First-principles data

tetragonal ordered Cs₀.₅Na₀.₅Si (space group I4₁/acd, tetragonal) by r2SCAN+rVV10 -> net spin moment 0.00 μB per atom
WMoTe4 (space group Cm) by vdW-DF-cx -> net spin moment 0.00 μB per atom